Simulation summary

At the r2SCAN ΔSCF on r2SCAN+rVV10 geometries level, a surface Mo atom (bonded to H and 10 Mo, and to C and Si of the adsorbate; 0.1 Å above the adsorbate-free surface's top heavy atom; one of 2 alike) beside the adsorbed product of the step SiMe3(NMe2) → SiMe3* + NMe2* on adsorbate-free Mo(110) (coverage 0.89 per nm²) (remark: its lab check passed, but had no case like this; the product may have lower forms) shows a core-level Mo 3d5/2 binding energy (from the Fermi level, calibrated to one measured line) of 227.81 eV, a core-level Mo 3d5/2 binding-energy shift (relative to the substrate's own line) of -0.08 eV, an initial-state part of the Mo 3d5/2 shift (relative to the substrate's own line) of 0.05 eV and a final-state (screening) part of the Mo 3d5/2 shift (relative to the substrate's own line) of -0.13 eV.